DFT results

Compound	Space group	Theory	Compression modulus [GPa]
barium borophosphate	P3₂21	r2SCAN+rVV10	94
CoFe₂B₂	P4/mbm	r2SCAN	243